| Formula | Symmetry | System | Method | Remark | Result |
|---|---|---|---|---|---|
| ZrNi2Ge3 (zirconium nickel germanide) | I4/mmm, no. 139 | - | SOGGA | doubtful: it includes the strain energy of another functional's geometry | formation energy -0.6 eV/atom |
| Ga2In4PAs5 | C2, no. 5 | - | r²SCAN | - | lattice constant a 5.911 Å; lattice constant b 17.88 Å; lattice constant c 5.912 Å |
| intermetallic Mg2PdAu8 | C2/m, no. 12 | - | PBEsol | - | volume 17 Å³/atom |
| intermetallic Ca2Au2Cu (100) | Immm, no. 71 | t_film = 4.2 Å | TM | doubtful | density of states within about 0.2 eV of the Fermi level 0.447 states/eV per atom |